Calculated properties

r2SCAN predicts that an extra Rh atom in amorphous sp²-bonded BN (q = +1, mean over supercells) (remark: not checked against measurements; the glass is a bond-switching model; the guest binds to a flaw of the glass in some cells; a saddle is unconfirmed) has a barrier to migrate 10 Å from its lowest site of 2.67 eV.